We ran r2SCAN on CaCuGa2Al (I-4m2) and found that its states at the Fermi level per eV per atom of its element (Ca 3d) is 0.31, its states at the Fermi level per eV per atom of its element (Cu 3d) is 0.14, its states at the Fermi level per eV per atom of its element (Ga 4s) is 0.024, its states at the Fermi level per eV per atom of its element (Ga 4p) is 0.47 and its states at the Fermi level per eV per atom of its element (Al 3p) is 0.24.